Task: estimate the PBEsol on HSE06 geometries result for the fluorine-lithium pair (F_O–Li_Ga) in monoclinic gallium oxide (charge +1, spin 1, on the Ga site with 4 O at a mean 1.84 Å and the O site with 3 Ga at a mean 1.91 Å, about Cs symmetry, nucleus: Ga with 6 O at 1.93 to 2.07 Å, 2.01 Å from the atom with the most spin, mean of 2 alike).
Answer: N↑ − N↓ in the atom's Voronoi cell -0.005 electrons

Task: estimate the r2SCAN result for a Zn atom (bonded to 4 O; 3.87 Å from the defect) at an O vacancy (charge 0; the missing O was bonded to 2 Ga and 1 Zn; nearest metals Ga at 1.5 Å, Ga at 1.6 Å, Zn at 1.6 Å, Zn at 3.7 Å and Ga at 3.8 Å) in amorphous Ga-Zn oxide (Ga:Zn = 2:1) (remark: such values missed their lab check; a learned potential made the glass; the sign means little, as η is near 1).
Answer: ⁶⁷Zn C_Q -20.5 MHz and EFG asymmetry parameter η 0.98

Task: estimate the HSE06 on r2SCAN+rVV10 geometries result for wurtzite Al₀.₆₇Sc₀.₃₃N with Hf on 4.17% of the cation sites and C on 4.17% of the anion sites (fully relaxed, one Al₃₀Sc₁₆Hf₂C₂N₄₆ SQS, uniform switching through the layered hexagonal (P6_3/mmc) structure).
Answer: theoretical bandgap (at the transition state) 2.0 eV

Q: What does optB88-vdW//rev-vdW-DF2 give for the reaction CH3NCH* + O* → CH3NC* + OH* on Ni(111) (remark: not checked against measurements)?
A: The energy change of the surface reaction, each species adsorbed on its own is -0.01 eV.

Q: What does r2SCAN+rVV10 give for a lone Ni ad-atom on Cu(110) (remark: this method missed its lab check on barriers)?
A: The minimum activation energy for surface diffusion by hopping is 0.325 eV, the adatom migration barrier for hopping in the second most favourable direction is 1.477 eV and the surface exchange barrier is 0.344 eV.

Q: What does r2SCAN give for an O atom (bonded to 1 In and 3 Zn; 2.84 Å from the defect) at interstitial H (charge -1; as a hydroxyl; nearest metals Zn at 2.5 Å, Zn at 2.6 Å, Zn at 2.6 Å, Zn at 2.7 Å and In at 2.7 Å) in amorphous In-Zn oxide (In:Zn = 1:5) (remark: not checked against measurements; a learned potential made the glass; it may ionize in a larger cell; metals trap two of the electrons, and in HSE06 such forms are almost never as stable as charge +1; includes a lasting rearrangement of the glass; without the cell's charged background, about 0.2 eV higher per unit of positive charge; with the core hole its sign may differ)?
A: The O 1s BE shift (initial state only) vs. mean O BE of the defect-free film is 0.02 eV and the initial-state O 1s core-level binding energy shift relative to the same atom in the defect-free structure is -0.01 eV.

Q: What does r2SCAN give for C trapped at a vacancy in cubic tungsten (space group #223) (energetically preferred W site, 6 W in the coordination shell of C)?
A: The lowest of the three local vibrational mode energies of C (host atoms fixed) is 38 meV, the second-lowest of the three local vibrational mode energies of C (host atoms fixed) is 54 meV and the energy of the highest of the three local vibrational modes of C in a frozen host lattice is 57 meV.

Task: estimate the harmonic transition-state theory on r2SCAN+rVV10//rev-vdW-DF2 result for SiHCl₃* → SiHCl₂* + Cl* on Co/Si-terminated CoSi(100) with 1.9 (Cp) per nm² already adsorbed (cell cross-section 1.56 nm^2) (remark: the same calculation in rev-vdW-DF2 missed its lab check on clean surfaces' barriers; any barrier to entering the layer is left out; DFT didn't follow the whole path; the slab's lower magnetic state isn't used).
Answer: log₁₀ of the reaction probability per gas-surface collision at 300 °C, without blocking by the layer -0.3

Q: What does r2SCAN give for cubic zirconium nitride (space group #225) (tensile axis ∥ [110], all other σ_ij = 0) (remark: past the first instability in r2SCAN)?
A: The smallest Christoffel matrix eigenvalue ρv² over all directions at 22.5% tensile strain is 8.8 GPa and the smallest Christoffel matrix eigenvalue ρv² over all directions at 25% tensile strain is 1.6 GPa.

Task: estimate the HSE06 result for Ga on Ge's site next to Ga on Ge's site in rutile GeO2 (space group P42/mnm) (charge 0, spin 1, about Cs symmetry, nucleus: Ge with 6 O at 1.82 to 1.93 Å, 1.93 Å from the atom with the most spin) (remark: the isotropic part lacks core polarization).
Answer: isotropic ⁷³Ge hyperfine constant 4.72 MHz and ⁷³Ge axial hyperfine parameter b (defined by A∥ = a + 2b) 0.14 MHz

Task: estimate the r2SCAN+rVV10 result for the reaction Al(CH3)2* → AlCH3* + CH3* (decomposition of an adsorbed fragment; the group's CH3 moves to a surface Al atom that is three or more bonds from its site, and its Al atom bonds to a surface N atom that is two bonds from its site) at two bonded surface atoms (Al-H and N-Al(CH3)2) on AlN(101̄0), otherwise clean (slab area 1.23 nm² per cell) (remark: its k-points omit Γ, so the gap may be too wide).
Answer: energy of the slab's highest occupied state with respect to vacuum prior to reaction -6.14 eV and pre-reaction slab LUMO (vs. vacuum) -2.72 eV

Task: estimate the rev-vdW-DF2 result for interstitial F beneath the Ni-terminated (100) surface of δ-Ni₂Si (axes b < a < c, 1.9 F atoms/nm², most stable site 2.15 to 4.3 Å deep) (remark: metastable, as a structure with a displaced host atom lies lower).
Answer: largest shift in a host atom's position 0.89 angstrom and elastic energy of the host crystal 2.15 eV